Task: estimate the PBEsol + Kubo-Greenwood result for O atoms dispersed at random in the lattice interstices of cubic AlRu [Pm-3m, #221] (concentration of 2.8 per 100 host sites, no thermal vibrations, isotropic average) (remark: not checked against measurements).
Answer: electrical resistivity in the T → 0 limit 13.8 μΩ cm and residual resistivity per unit defect concentration 4.9 μΩ cm per % of sites

Q: What does r²SCAN + Kubo-Greenwood on PBEsol geometries give for randomly distributed substitutional W on Ta sites in trigonal Ta2N [P-3m1, #164] (Ta-site fraction 5%, overall site fraction 3.0/100, no phonons, direction-averaged) (remark: not checked against measurements; the extrapolation to zero broadening is over 20% unsure)?
A: The electrical resistivity in the T → 0 limit is 8.8 μΩ cm and the residual resistivity per unit defect concentration is 2.9 μΩ cm per % of sites.

Task: estimate the r²SCAN + Kubo-Greenwood on PBEsol geometries result for antisite disorder in NbSi2 [P6222] (long-range order parameter 0.50, where 1 is ordered and 0 random, atoms at rest, averaged over directions) (remark: not checked against measurements; the lattice partly rebuilt itself on relaxing; not fully relaxed).
Answer: electrical resistivity in the T → 0 limit 208 μΩ cm

Q: What does PBEsol + Kubo-Greenwood give for amorphous TiN (melt-quenched, atoms at rest) (remark: the same calculation in r2SCAN missed its lab check on glasses; one sample is partly crystalline; a learned potential made the glass)?
A: The residual (temperature-independent) part of the resistivity is 240 μΩ cm.

Task: estimate the LDA + Kubo-Greenwood on PBEsol geometries result for randomly distributed substitutional Pd on Si sites in hexagonal Pd2Si [P-62m, #189] (Si-site fraction 37%, overall site fraction 12.2/100, no phonons, direction-averaged) (remark: not checked against measurements; part may come from the host's own distortion; the lattice partly rebuilt itself on relaxing; a cell changed shape, which a film might not allow).
Answer: electrical resistivity in the T → 0 limit 80.5 μΩ cm and residual resistivity per unit defect concentration 6.6 μΩ cm per % of sites

Task: estimate the LDA + Kubo-Greenwood on PBEsol geometries result for a-Ta36Si54N10 (static configuration from a melt quench) (remark: the same calculation in r2SCAN missed its lab check on glasses; such Si-rich glasses come out far too low; a learned potential made the glass).
Answer: residual (temperature-independent) part of the resistivity 182 μΩ cm

Q: What does r²SCAN + Kubo-Greenwood on PBEsol geometries give for randomly distributed substitutional Si on Ni sites in orthorhombic Ni2Si [Pnma, #62] (Ni-site fraction 5%, overall site fraction 3.1/100, no phonons, direction-averaged) (remark: not checked against measurements)?
A: The electrical resistivity in the T → 0 limit is 43.2 μΩ cm and the residual resistivity per unit defect concentration is 14 μΩ cm per % of sites.

Task: estimate the LDA + Kubo-Greenwood on PBEsol geometries result for O atoms dispersed at random in the lattice interstices of tetragonal MoSi2 [I4/mmm, #139] (concentration of 5.8 per 100 host sites, no thermal vibrations, isotropic average) (remark: not checked against measurements; the extrapolation to zero broadening is over 20% unsure; the cells have too few levels near the Fermi level for a sure extrapolation; the true value may be far higher, owing to localization; the host has few or slow carriers, so it may be off severalfold).
Answer: electrical resistivity in the T → 0 limit 425 μΩ cm and residual resistivity per unit defect concentration 73 μΩ cm per % of sites

Task: estimate the LDA + Kubo-Greenwood on PBEsol geometries result for random vacancies on the W sublattice of tetragonal WSi2 [I4/mmm, #139] (W-site fraction 10%, overall site fraction 3.2/100, no phonons, direction-averaged) (remark: not checked against measurements; over 15% unsure, as the sampled cells differ; the extrapolation to zero broadening is over 20% unsure; the cells have too few levels near the Fermi level for a sure extrapolation; the true value may be far higher, owing to localization; the host has few or slow carriers, so it may be off severalfold).
Answer: electrical resistivity in the T → 0 limit 358 μΩ cm and residual resistivity per unit defect concentration 110 μΩ cm per % of sites

Q: What does LDA + Kubo-Greenwood on PBEsol geometries give for anti-site disordering in cubic AlRh [Pm-3m, #221] (degree of long-range order η = 0.75, 1 for perfect order, 0 for a random alloy, no lattice vibrations, isotropic average) (remark: not checked against measurements)?
A: The electrical resistivity in the T → 0 limit is 178 μΩ cm.

Task: estimate the PBEsol + Kubo-Greenwood result for Si randomly substituted for V in cubic V3Si [Pm-3n, #223] (V-site fraction 8%, overall site fraction 6.2/100, no phonons, direction-averaged) (remark: not checked against measurements).
Answer: electrical resistivity in the T → 0 limit 116 μΩ cm and residual resistivity per unit defect concentration 19 μΩ cm per % of sites

Task: estimate the r²SCAN + Kubo-Greenwood on PBEsol geometries result for randomly distributed substitutional Rh on Si sites in orthorhombic RhSi [Pnma, #62] (Si-site fraction 6%, overall site fraction 3.0/100, no phonons, direction-averaged) (remark: not checked against measurements; the host has few or slow carriers, so it may be off severalfold; a cell changed shape, which a film might not allow).
Answer: electrical resistivity in the T → 0 limit 228 μΩ cm and residual resistivity per unit defect concentration 76 μΩ cm per % of sites

Q: What does r²SCAN + Kubo-Greenwood on PBEsol geometries give for randomly distributed substitutional F on Ir sites in cubic AlIr [Pm-3m, #221] (Ir-site fraction 6%, overall site fraction 2.8/100, no phonons, direction-averaged) (remark: not checked against measurements; the cells have too few levels near the Fermi level for a sure extrapolation; spin-orbit coupling, which is left out, would probably raise it; many defects may have changed form on relaxing)?
A: The electrical resistivity in the T → 0 limit is 58.6 μΩ cm and the residual resistivity per unit defect concentration is 21 μΩ cm per % of sites.

Q: What does LDA + Kubo-Greenwood on PBEsol geometries give for randomly placed Si atoms on Ta sites in TaN [P-6m2] (5.9 per 100 lattice sites, or 12% of the Ta sites, atoms at rest, averaged over directions) (remark: not checked against measurements; the cells have too few levels near the Fermi level for a sure extrapolation; unreliable and perhaps mostly an artifact, as the method gives even the perfect crystal a sizable resistivity; the host has few or slow carriers, so it may be off severalfold)?
A: The electrical resistivity in the T → 0 limit is 623 μΩ cm and the residual resistivity per unit defect concentration is 110 μΩ cm per % of sites.

Task: estimate the LDA + Kubo-Greenwood on PBEsol geometries result for amorphous Rh80P20 (melt-quenched, atoms at rest) (remark: the same calculation in r2SCAN missed its lab check on glasses; a learned potential made the glass).
Answer: residual (temperature-independent) part of the resistivity 95.7 μΩ cm

Task: estimate the PBEsol + Kubo-Greenwood result for randomly placed interstitial O atoms in Co [P63/mmc] (6.2 per 100 lattice sites, begun with parallel moments, atoms at rest, averaged over directions, two spin channels in parallel) (remark: not checked against measurements; spin mixing could raise it).
Answer: electrical resistivity in the T → 0 limit 66.3 μΩ cm and residual resistivity per unit defect concentration 11 μΩ cm per % of sites